Simulation summary

compound	symmetry	case	method	remark	result
bare GaAs(110) surface	-	reaction ZnEt2 → ZnEt* + Et* (dissociative adsorption), A = 1.35 nm² per surface cell	r2SCAN+rVV10	-	length of the newly formed Zn-As bond in the product 2.35 angstrom; length of the newly formed C-Ga bond in the product 1.99 angstrom
interface-adjacent O vacancy for o-Hf0.5Zr0.5O2(100) on a-Al2O3	-	a-Al2O3 side, 3.9 Å from interface 2, site with 3 Al nearest neighbors	HISS	one site in one model; a metastable level in HSE06; not converged with the cell's size; the same calculation in HSE06 missed its lab check	position of the +1/0 level above the valence-band top of orthorhombic Hf0.5Zr0.5O2 4.20 eV
SiH4* → SiH3* + H* on Si-terminated PtSi(011) (b < a < c) with 17.7 Pt nm⁻² preadsorbed	-	in-plane cell area 1.58 nm²	optB88-vdW//rev-vdW-DF2	the same calculation in rev-vdW-DF2 missed its lab check on clean surfaces' barriers; the saddle has no imaginary mode on a rigid slab; it binds differently on the clean surface	ΔETS relative to the clean surface (gas-phase reference for both) -0.41 eV
Pca21 HfO2 with Se replacing 1.56% of the anions	-	polarization flipped uniformly in a stress-free Hf32O63Se cell, polar layers and nonpolar spacers trading roles	DFT-LDA	the same calculation in r2SCAN+rVV10 missed its lab check; real films switch at far lower fields	intrinsic coercive field from the maximum slope of the switching path, forward 15.3 MV/cm; homogeneous-switching coercive field from the path's steepest slope, backward 14.6 MV/cm
amorphous phase of In-Ga-Zn-O with 2:1:1 cation stoichiometry	-	O atom (bonded to 3 In and 1 Zn; 3.95 Å from the defect) at an O vacancy (charge 0; the missing O was bonded to 3 In and 1 Zn; nearest metals In at 1.8 Å, Zn at 2.1 Å, In at 2.3 Å, In at 2.3 Å and Ga at 3.3 Å)	r2SCAN meta-GGA	not checked against measurements; a learned potential made the glass; with the core hole its sign may differ	initial-state O 1s core-level shift (CLS) from the mean O binding energy in the defect-free film 0.06 eV; ΔEB(O 1s, initial state) with respect to the same site in the defect-free cell 0.19 eV
dissociation SiH3CH3* → SiH2CH3* + H* on the mixed Ni/Si-terminated NiSi(111) surface precovered with 1.9 dmap per nm²	-	1.54 nm² cell, dmap: 1-dimethylamino-2-propoxide	optB88-vdW//rev-vdW-DF2	the same calculation in rev-vdW-DF2 missed its lab check on clean surfaces' barriers; an adsorbed state may be short-lived; the layer has a lower arrangement that the search missed; the saddle has no imaginary mode on a rigid slab; the barrier may be too low, as DFT didn't follow the whole path	forward activation barrier from the adsorbed reactant 0.10 eV
substitutional copper on an tantalum site in a-Ta50Si20N30	-	avg. over sites	PBEsol on r2SCAN geometries	not checked against measurements; a learned potential made the glass; some hops end in hardly any well; only 1 site gave a value; sites were chosen for an easy hop of the host's atom	Ea(vacancy hop) − Ea(Ta self-hop), from barrier difference minus vacancy binding -0.91 eV
ZrB2	P6/mmm	Sb migration by the vacancy mechanism, on Zr's site, paired with a vacancy of Zr	r2SCAN meta-GGA	not checked against measurements; may not be converged with the cell's size	impurity–vacancy binding energy (positive if attractive) 0.71 eV
a-Al2O3 on bixbyite-type In2O3(001)	-	O atom (bonded to 4 Al at 1.86 to 1.95 Å; 5.0 Å from the defect's centre; 5.2 Å into the amorphous Al2O3 from the interface) at an O vacancy (charge +2; 1.9 Å into the amorphous Al2O3 from the interface) in a stack	r2SCAN ΔSCF on HSE06 geometries	atoms' shifts narrowly missed their lab check; one small model of the interface; includes a wider rearrangement of the stack; includes this model's interface dipole	core-level O 1s binding-energy shift (relative to the mean line inside the bixbyite In2O3 without the defect) 2.24 eV
N vacancy with added H and F near the interface of Al2O3 on GaN(0001)	-	1.5 Å from the Al2O3/Ga-face GaN(0001) interface (interface 1), on the GaN side	HSE06 hybrid DFT	one site in one model	spin-only total magnetic moment of the supercell, charge state 0 1 μB; largest Hirshfeld atomic magnetic moment, on Ga, in charge state 0 0.34 μB
α-cristobalite SiO2(101) with 4.9 NH2 per nm²	-	etch step (*O)SiF3 + HF(g) + HF(g) → *OH + HF(g) + SiF4(g) (HF breaking the last Si-O back bond, with a second HF as the proton's relay; once the site has reacted with 2 HF), simulation cell of 1.63 nm²	HSE06-D3(BJ)//r2SCAN+rVV10 with a ωB97M-V cluster correction	not checked against measurements; a proton is already shared or passed in the adsorbed state; other bonds change too; the surface is metastable, as it has a lower form	coadsorption energy E_coads of both reactant molecules (negative = bound) -1.40 eV
elementary step CH2C(O)CHC(CH)O* + * → CH2C(O)CHC(C)O* + H* on Rh(100)	-	-	rev-vdW-DF2	not checked against measurements	reaction energy with each species adsorbed separately -0.04 eV
Si monovacancy in the vicinity of the Si0.75Ge0.25(001)/SiO2 interface with Si0.75Ge0.25 biaxially strained to the Si lattice parameter	-	at a depth of 3.5 Å in the Si0.75Ge0.25 from interface 1, with 1 Ge + 3 Si as nearest neighbors	TASK	one site in one model; one charge is only metastable; a nearby site is lower; a lower state of another sort isn't counted; includes a wider rearrangement of the stack; the same calculation in HSE06 missed its lab check	Et − Ev (+1/0), Si0.75Ge0.25 -0.53 eV
elementary step CCHCCH(O)CH2CH2CC* + * → CCCH2CH2CH(C)O* + CHC* on Ir(100)	-	-	r2SCAN+rVV10//rev-vdW-DF2	not checked against measurements	reaction energy with each species adsorbed separately 0.06 eV
AlRh	Pm-3m	osmium diffusion via vacancies, Rh-site substitutional–vacancy pair, vacancy also on the Rh site	r2SCAN meta-GGA	not checked against measurements	impurity–vacancy binding energy (positive if attractive) -0.06 eV
monoclinic O2Zr	P2_1/c	defect pair of carbon incorporated on the oxygen sublattice and carbon incorporated on the oxygen sublattice (C(O)–C(O)), charge -1, spin 1/2, on the O site with 4 Zr at a mean 2.21 Å and the O site with 3 Zr at a mean 2.09 Å, about C1 symmetry, nucleus: Zr with 6 O at 2.08 to 2.29 Å and 1 C at 2.38 Å, 3.72 Å from the atom with the most spin	HSE06 hybrid DFT	not checked against measurements; this charge is never the stable one	⁹¹Zr quadrupole coupling constant CQ -33.6 MHz; nuclear quadrupole coupling asymmetry η 0.77